Simulation summary

MgSbSe₂Br, (110) surface slab, ~11 Å thick, indexed on the ordered crystal's axes; DFT-PBEsol; calculated band gap 1.58 eV
Hf2Ti2N3 in C2/m, (001) surface, 15.2 Å film; r2SCAN+rVV10+SOC; surface energy 2.45 J/m²
monoclinic vanadium iridium telluride (V₂IrTe₆) in C2/m, no. 12, (100)-oriented surface, 9.6 Å thin film; HSEsol (remark: doubtful: it includes the strain energy of another functional's geometry); surface energy 0.54 J/m²
Pd8CuSi2 in Immm; PET-MAD-S 1.6 (machine-learned potential); bulk modulus 165 GPa
MgPd3Au3 in P63/m; r2SCAN+D3(BJ)-ATM; volume 16.1 Å³ per atom
rhombohedral silver chloride (AgCl) in R3m, no. 160, Cl-site S (S_Cl) (site 2 of 3), 1 in every 12 substituted; TPSS (remark: doubtful: the moment doesn't fit the electron count, so bands are partly filled on this k-mesh); net spin moment of the cell 0.841 μB; largest spin moment on one atom 0.184 μB
Ba3HfTi2O9 in P-3m1, V substituting for Ti, 1 in 4; DFT-r2SCAN; net spin moment of the cell 1 μB; largest spin moment on one atom 0.861 μB
(110)-oriented tetragonal Hf-Co-Zn compound Hf₅Co₄Zn surface in P4/mmm, no. 123, 4.4 Å thin film; MACE-MPA-0 (machine-learned potential); surface energy 1.53 J/m²
Zr2Rh25 in I4/mmm, middle pair; DFT-r2SCAN; density of states within about 0.4 eV of the Fermi level 1.242 states/eV per atom
tetragonal AgInGeO₄ in I4̄, no. 82; DFT-r2SCAN (remark: doubtful); hole mass (harmonic mean over directions) 3.473 m_e
FeNi2 in I41/amd, (001) surface, 10.5 Å film; PBEsol+DMFT; largest lasting moment of a d shell in the paramagnet 2.809 μB; largest instantaneous moment of a d shell 2.924 μB
tetragonal strontium orthostannate (Sr₂SnO₄) in P4₂/ncm, no. 138, Sn-site Lu (Lu_Sn), 1 in every 4 substituted; LAK; net spin moment of the cell 1 μB; largest spin moment on one atom 0.245 μB